| formula | system | functional | remark | result |
|---|---|---|---|---|
| amorphous Si3N4 surface with 4.3 NH2 nm⁻² and 4.3 NH nm⁻² | reaction N-H* + MoO2Br2 → N-MoO2Br* + HBr at a full inhibitor layer of acetic acid (bound by AcOH + NH2* → C2H3O2* + NH3; 4.3 per nm²), in-plane cell area 1.16 nm², pressure of the gas 10 Pa | transition-state theory on r2SCAN+rVV10 | not checked against measurements; its edge-sharing tetrahedra may be unusually reactive; one patch of a glass that a learned potential made; the slab has a lower form; with estimated vibrations | activation energy of the reaction from the adsorbed state, from the local Arrhenius slope at 400 °C 1.49 eV; log10 of the pre-exponential factor for the reaction from the adsorbed state in s⁻¹ at 400 °C 13.2; common logarithm of the forward reaction rate coefficient (per second, from the adsorbed state) at 400 °C 2.0; base-10 logarithm of the reverse rate coefficient in s⁻¹ at 400 °C 9.8; log10 of the reaction probability at 400 °C -8.3 |
| AlN(0001), with NH2 on three in four of the top Al atoms and NH3 on the rest | reaction N-H* + MoO2Br2 → N-MoO2Br* + HBr, 1.00 nm² cell, gas at 10 Pa | transition-state theory on ωB97M-V//r2SCAN+rVV10 | r2SCAN+rVV10 missed its lab check on sticking probabilities; includes a surface proton's move; the polar slab has an unscreened field | activation energy of the reaction from the adsorbed state, from the local Arrhenius slope at 250 °C 0.47 eV; common logarithm of the forward reaction rate coefficient (per second, from the adsorbed state) at 250 °C 9.2 |
| bare TiN(100) surface | reaction Hf(NMe2)4 → C8H23HfN4* + H* (by C-H scission, on the surface's metal atoms; Hf(NMe2)4 = tetrakis(dimethylamido)hafnium) at a full inhibitor layer of butanal (bound by butanal → C4H7O* + ½ H2; 5.6 per nm²), less one molecule per cell,, in-plane cell area 1.78 nm², pressure of the gas 10 Pa | transition-state theory on optB88-vdW//r2SCAN+rVV10 | not checked against measurements; a higher saddle may lie on the way; an unconfirmed saddle; with estimated vibrations | activation energy of the reaction from the adsorbed state, from the local Arrhenius slope at 250 °C 2.32 eV; common logarithm of the forward reaction rate coefficient (per second, from the adsorbed state) at 250 °C -14.6; base-10 logarithm of the reverse rate coefficient in s⁻¹ at 250 °C 12.8; log10 of the reaction probability at 250 °C -24.9 |
| a-InGaZnO4 (6.9 OH/nm²) | reaction O-H* + Ru(EtCp)2 → O-Ru(EtCp)* + EtCpH (Ru(EtCp)2 = bis(ethylcyclopentadienyl)ruthenium) at a full inhibitor layer of butanethiol (bound by BuSH + OH* → C4H9S* + H2O; 5.2 per nm²), less one molecule per cell,, in-plane cell area 1.16 nm², pressure of the gas 10 Pa | transition-state theory on HSE06-D3(BJ)//r2SCAN+rVV10 | not checked against measurements; a higher saddle may lie on the way; a lower path may exist; a spectator ligand has slipped on or left its metal; one patch of a glass that a learned potential made; the reference layer relaxed to a lower form; the slab has a lower form; with estimated vibrations | activation energy of the reaction from the adsorbed state, from the local Arrhenius slope at 250 °C 4.67 eV; common logarithm of the forward reaction rate coefficient (per second, from the adsorbed state) at 250 °C -32.3; base-10 logarithm of the reverse rate coefficient in s⁻¹ at 250 °C 10.7; log10 of the reaction probability at 250 °C -44.6 |
| a-Al2O3 (7.2 OH/nm²) | reaction [C6H6N]* + MoCp2H2 → H* + [C6H6N]MoH(C5H5)2 (MoCp2H2 = bis(cyclopentadienyl)dihydridomolybdenum) at a full inhibitor layer of aniline (bound by aniline + OH* → C6H6N* + H2O; 4.5 per nm²), less one molecule per cell,, in-plane cell area 1.11 nm², pressure of the gas 10 Pa | transition-state theory on optB88-vdW//r2SCAN+rVV10 | not checked against measurements; from a constrained structure, not a true saddle; one patch of a glass that a learned potential made; the slab has a lower form; with estimated vibrations | activation energy of the reaction from the adsorbed state, from the local Arrhenius slope at 250 °C 2.77 eV; common logarithm of the forward reaction rate coefficient (per second, from the adsorbed state) at 250 °C -14.4; log10 of the reaction probability at 250 °C -24.5 |
| amorphous SiO2 with 4.1 OH per nm², carrying the product of O-H* + MoOCl4 → O-MoOCl3* + HCl | reaction MoOCl3* + H2 → MoHOCl2* + HCl, 1.45 nm² cell, gas at 10 Pa | transition-state theory on optB88-vdW//r2SCAN+rVV10 | not checked against measurements; one patch of a glass that a learned potential made; the slab has a lower form | activation energy of the reaction from the adsorbed state, from the local Arrhenius slope at 250 °C 1.29 eV; common logarithm of the forward reaction rate coefficient (per second, from the adsorbed state) at 250 °C -3.4; base-10 logarithm of the reverse rate coefficient in s⁻¹ at 250 °C 6.0; Arrhenius activation energy for product desorption into the gas phase at 250 °C 0.36 eV; decadic logarithm of the rate constant for release of the gaseous product from the surface in s⁻¹ at 250 °C 11.2; log10 of the reaction probability at 250 °C -15.3 |
| amorphous HfO2 with 6.7 OH per nm² | reaction [C2H3O2]* + Hf(OtBu)4 → OtBu* + [C2H3O2]Hf(OtBu)3* (Hf(OtBu)4 = tetrakis(tert-butoxo)hafnium) at a full inhibitor layer of acetic acid (bound by AcOH + OH* → C2H3O2* + H2O; 6.7 per nm²), 1.19 nm² cell, gas at 10 Pa | transition-state theory on rev-vdW-DF2//r2SCAN+rVV10 | not checked against measurements; crowded by its periodic images; from a constrained structure, not a true saddle; one patch of a glass that a learned potential made; other bonds change too; with estimated vibrations | activation energy of the reaction from the adsorbed state, from the local Arrhenius slope at 250 °C 2.27 eV; common logarithm of the forward reaction rate coefficient (per second, from the adsorbed state) at 250 °C -8.7; log10 of forward reaction events per site per second at 250 °C, disregarding the reverse reaction -19.8 |
| amorphous Ta2O5 with 4.7 OH per nm² | reaction OH* + aniline → NHPh* + H2O, 1.27 nm² cell, gas at 10 Pa | transition-state theory on rev-vdW-DF2//r2SCAN+rVV10 | this method missed its lab check on sticking probabilities; one patch of a glass that a learned potential made; the slab has a lower form | activation energy of the reaction from the adsorbed state, from the local Arrhenius slope at 250 °C 1.22 eV; common logarithm of the forward reaction rate coefficient (per second, from the adsorbed state) at 250 °C 0.9; base-10 logarithm of the reverse rate coefficient in s⁻¹ at 250 °C 10.6; log10 of the reaction probability at 250 °C -5.4 |
| clean Mo(110) | reaction [CH3O3S]* + MoCl5 → Cl* + [CH3O3S]MoCl4* at a full inhibitor layer of methanesulfonic acid (bound by MeSO3H → CH3SO3* + ½ H2; 5.9 per nm²), in-plane cell area 1.54 nm², pressure of the gas 10 Pa | transition-state theory on r2SCAN+rVV10 | not checked against measurements; each molecule is taken to wait as the bound ion; from a constrained structure, not a true saddle; includes a rearrangement of the surface; the adsorbed precursor is ionized, so this holds only at about one per cell; the top may be a constrained point on the way into the layer; with estimated vibrations | activation energy of the reaction from the adsorbed state, from the local Arrhenius slope at 400 °C 1.06 eV; log10 of the pre-exponential factor for the reaction from the adsorbed state in s⁻¹ at 400 °C 12.0; common logarithm of the forward reaction rate coefficient (per second, from the adsorbed state) at 400 °C 4.0; log10 of forward reaction events per site per second at 400 °C, disregarding the reverse reaction 1.5 |
| bare Pt(111) | reaction Hf(NMe2)4 → C8H23HfN4* + H* (by C-H scission; Hf(NMe2)4 = tetrakis(dimethylamido)hafnium) at a full inhibitor layer of butanethiol (bound by BuSH → C4H9S* + ½ H2; 5.4 per nm²), less one molecule per cell,, 1.67 nm² cell, gas at 10 Pa | transition-state theory on r2SCAN+rVV10 | not checked against measurements; an unconfirmed saddle; with estimated vibrations | activation energy of the reaction from the adsorbed state, from the local Arrhenius slope at 250 °C 1.62 eV; log10 of the pre-exponential factor for the reaction from the adsorbed state in s⁻¹ at 250 °C 9.2; common logarithm of the forward reaction rate coefficient (per second, from the adsorbed state) at 250 °C -6.4; log10 of the reaction probability at 250 °C -19.3 |
| bare Cu(111) | reaction Hf(NMe2)4 → Hf(NMe2)3* + NMe2* (Hf(NMe2)4 = tetrakis(dimethylamido)hafnium) at a full inhibitor layer of 1-octanethiol (bound by OctSH → C8H17S* + ½ H2; 6.1 per nm²), 1.48 nm² cell, gas at 10 Pa | transition-state theory on rev-vdW-DF2//r2SCAN+rVV10 | not checked against measurements; a structure isn't fully relaxed; a surface atom is drawn up, over an unknown barrier; from a constrained structure, not a true saddle; its electronic state is in doubt; with estimated vibrations | activation energy of the reaction from the adsorbed state, from the local Arrhenius slope at 250 °C 3.85 eV; common logarithm of the forward reaction rate coefficient (per second, from the adsorbed state) at 250 °C -27.2; log10 of the reaction probability at 250 °C -43.0 |
| 4H-SiC(0001), with one OH on each top Si atom | reaction OH* + aniline → NHPh* + H2O, 0.98 nm² cell, gas at 10 Pa | transition-state theory on ωB97M-V//r2SCAN+rVV10 | r2SCAN+rVV10 missed its lab check on sticking probabilities; a higher saddle may lie on the way; an unconfirmed saddle; on the hexagonally stacked one of this polytype's two terraces; with estimated vibrations | activation energy of the reaction from the adsorbed state, from the local Arrhenius slope at 250 °C 3.46 eV; common logarithm of the forward reaction rate coefficient (per second, from the adsorbed state) at 250 °C -20.7; base-10 logarithm of the reverse rate coefficient in s⁻¹ at 250 °C -7.1; log10 of the reaction probability at 250 °C -32.2 |